A slab cut parallel to the (0001) plane of Co3Zn2Ge2 (thickness ≈ 13 Å, indices referred to the ordered cell, Ag substituted for the outermost Zn) was studied in PBEsol, where its average nearest-neighbor distance equals 2.412 Å, its thickness d from the bottommost to the topmost atom equals 11.83 Å and its minimum distance d_min from a substitution site to any atom in the rest of the slab equals 2.686 Å. A F atom occupying an O lattice site (F_{O}) (site 2 of 3) in orthorhombic HgZn3O4 (Pmn21) (substituted fraction x = 1/16) was studied in r2SCAN (remark: doubtful), where its substitution energy equals -1.1 eV. tetragonal AuCu2In (I-4m2) was studied in optPBE-vdW, where its near-Fermi-level density of states (DOS, window half-width ≈ 0.4 eV) equals 0.288 states/eV per atom. Within SCAN+rVV10, a neutral Ru-on-Br antisite in K2RuBr6 (Fm-3m) (36-atom cell) (remark: doubtful: the cell, or its vacuum, may be too small for this result) is found to have a spin polarisation near the Fermi level of -40.11 % and a total spin magnetic moment of the cell of 4.11 μB. Within SevenNet-l3i5 (machine-learned potential), a (001) slab of rock-salt thulium monosulfide (d_slab = 5.5 Å) is found to have a specific surface energy of 0.6 J/m². monoclinic ZnCdHg4S2Se4 (Cm) was studied in r2SCAN, where its ΔE_f equals -0.5 eV per atom. A Rh atom occupying a Co lattice site (Rh_{Co}) (11-fold site) in hexagonal CaCo6As4 (P-6m2) (substituted fraction x = 1/18) was studied in r2SCAN, where its near-Fermi-level density of states (DOS, window half-width ≈ 0.4 eV) equals 0.659 states/eV per atom. Within PBEsol, neutral interstitial H (H_{i}) in orthorhombic MgAg14Al (Amm2) (32-atom supercell, elemental reference states) is found to have a formation energy of 0.4 eV. A freestanding sheet of tetragonal OsO2Cl2 (I4/mmm) (number of layers: 2) was studied in HISS (remark: doubtful: this k-mesh is coarse for a metal), where its WF equals 7.5 eV. Within HISS, rhombohedral NaTbS2 (R-3m) (remark: doubtful: the k-points may have missed a band edge, or a crossing of bands) is found to have a computed band gap E_g of 3.5 eV. Within r2SCAN+SOC, YAuSi (P-6m2) is found to have a near-Fermi-level density of states (DOS, window half-width ≈ 0.4 eV) of 0.493 states/eV per atom. Within PBEsol, hexagonal Sc2ZrAl6 (P6/mmm) is found to have a B_0 of 97 GPa. Within r2SCAN, a (010) slab of orthorhombic Ba2SrPd (Immm) (d_slab = 12.1 Å) is found to have a WF of 2.3 eV. Within vdW-DF3-opt1, Ag substituting for Rh in RhPtGe2 (Pmn21) (1 in 8) is found to have a near-Fermi-level density of states (DOS, window half-width ≈ 0.4 eV) of 0.285 states/eV per atom. Within r2SCAN+rVV10, a Be atom occupying a Sn lattice site (Be_{Sn}) (site 1 of 2) in orthorhombic iron distannide (Fmmm) (substituted fraction x = 1/24) (remark: doubtful: it includes the strain energy of another functional's geometry) is found to have a substitution energy of 1.1 eV. Within optB88-vdW, a (101) slab of tetragonal Ti4IrRh (P4/mmm) (d_slab = 8.7 Å) (remark: doubtful: it includes the strain energy of another functional's geometry) is found to have a specific surface energy of 2.6 J/m². Within PET-OMat-S (machine-learned potential), tetragonal Zr5TaIr2 (P-4m2) is found to have an isotropic shear modulus μ (Hill approximation) of 20.87 GPa, an isotropic Young's modulus in the Voigt–Reuss–Hill (VRH) scheme of 59.83 GPa, a max. Γ phonon freq. (computed cell) of 256.9 cm⁻¹, a mixing energy relative to Zr3Ir and Ta3Ir in the Pm-3n structure of 28.28 meV per atom and a Poisson's ratio (Hill) of 0.434. tetragonal Ba4MgIn (P4/mmm) was studied in PBEsol, where its near-Fermi-level density of states (DOS, window half-width ≈ 0.4 eV) equals 1.034 states/eV per atom. HfTiAg2 (P4mm) was studied in r2SCAN, where its near-Fermi-level density of states (DOS, window half-width ≈ 0.4 eV) equals 0.536 states/eV per atom. Within vdW-DF2, the neutral As vacancy (V_{As}) (site 4 of 5) in monoclinic In7GaAs7Sb (Cm) (supercell size: 32 atoms) is found to have a computed gap between the highest occupied and lowest unoccupied levels of 0.000 eV. Within rev-vdW-DF2, the neutral W vacancy (V_{W}) in tetragonal WMo5Al2 (P-4m2) (32-atom supercell, elemental reference states) (remark: doubtful: it includes the strain energy of another functional's geometry) is found to have a formation energy of 3.2 eV. Within optB88-vdW, a (11-20) slab of trigonal TlCdCrCl6 (P312) (d_slab = 6.5 Å) (remark: doubtful: it includes the strain energy of another functional's geometry) is found to have a specific surface energy of 0.3 J/m². Within HSE06, a (110) slab of tetragonal Sc4AgCu (P4/mmm) (d_slab = 9.1 Å) (remark: doubtful: it includes the strain energy of another functional's geometry) is found to have a specific surface energy of 1.2 J/m². A (110) slab of tetragonal YTi2Co3 (P4/mmm) (d_slab = 8.4 Å) was studied in r2SCAN, where its near-Fermi-level density of states (DOS, window half-width ≈ 0.2 eV) equals 0.931 states/eV per atom. A (010) slab of monoclinic GaAl4As2Sb3 (Cm) (d_slab = 8.4 Å) was studied in HISS+SOC, where its computed band gap E_g equals 1.6 eV. A vanadium atom occupying a Cd lattice site in tetragonal cadmium indate (I41/amd) (substituted fraction x = 1/4) was studied in DD-r2SCANH (remark: doubtful: the moment doesn't fit the electron count, so bands are partly filled on this k-mesh), where its computed largest energy gap near the Fermi level equals 1.134 eV, its computed gap between the highest occupied and lowest unoccupied levels equals 0.000 eV, its total spin magnetic moment of the cell equals 2.5 μB and its maximum local spin moment equals 1.960 μB. Within r2SCAN+SOC, a (110) slab of tetragonal MgPd8 (I4/mmm) (d_slab = 11.7 Å) is found to have a WF of 5.0 eV. monoclinic ZrTi3MoC4 (Cm) was studied in MACE-MPA-0 (machine-learned potential), where its average volume per atom equals 12 Å3/atom. Within SCAN+rVV10, a Te atom occupying a B lattice site (Te_{B}) (site 1 of 2) in monoclinic Ga2AlB2As5 (Cm) (substituted fraction x = 1/12) (remark: doubtful: it includes the strain energy of another functional's geometry) is found to have a substitution energy of 2.3 eV. Ta substituting for Nb (next to 12 Co, 1 Nb and 3 Pt) in Nb3Co8Pt (P3m1) (1 in 9) was studied in SOGGA11 (remark: not the ground state; doubtful: it includes the strain energy of another functional's geometry), where its substitution energy equals -0.2 eV. tetragonal LuSc3Nb4Si4 (I4mm) was studied in HSE06, where its computed band gap E_g equals 0.0 eV. hexagonal FePt5 (P-62m) was studied in PBEsol, where its average volume per atom equals 15 Å3/atom.